Within r2SCAN+rVV10, a 5-atom Nb cluster on bare ZrN(100) (lowest heaped or upright form) is found to have a shortest Nb-Nb internuclear distance in the cluster of 2.49 Å, a minimum distance to surface N atoms of 2.09 Å, a Q$_{Bader}$ of the cluster of -0.02 e, a Hirshfeld-partitioned net spin moment on the supported cluster of 2.5 μB and a cluster/support interaction energy with the isolated cluster kept at its adsorbed geometry (positive for attraction) of 14.05 eV.
a 5-atom Nb cluster on bare GaN(10-10) (lowest flat-lying form) was studied in r2SCAN+rVV10, where its shortest Nb-Nb internuclear distance in the cluster equals 2.48 Å, its minimum distance to surface N atoms equals 1.93 Å, its Q$_{Bader}$ of the cluster equals 2.81 e, its Hirshfeld-partitioned net spin moment on the supported cluster equals 1.8 μB and its cluster/support interaction energy with the isolated cluster kept at its adsorbed geometry (positive for attraction) equals 15.20 eV.